am-SiO2 with a surface OH concentration of 4.1 per nm², C atom (in a molecule with no bond to the surface; bonded to 3 H and Si; one of 3 alike) of intact adsorbed SiMe3Cl, coverage 0.69 per nm² by r2SCAN on r2SCAN+rVV10 geometries (remark: one small patch, and a learned potential made the glass; the surface is metastable, as it has a lower form) -> Bader charge of C (ground state) -0.72 e, Bader charge of C (with the core hole, counting its charge) -1.42 e, adsorbate's gain of Bader electrons with the core hole (which overstates the charge transfer) 0.06, range of the initial-state C 1s shifts over the like atoms (highest less lowest) 0.21 eV
clean monoclinic HfO2(-111) slab, C atom (bonded to 3 H and In; C-In 2.16 Å) of intact adsorbed InMe3, coverage 0.76 per nm² by r2SCAN on r2SCAN+rVV10 geometries -> Bader charge of C (ground state) -0.38 e, Bader charge of C (with the core hole, counting its charge) -1.19 e, adsorbate's gain of Bader electrons with the core hole (which overstates the charge transfer) 0.12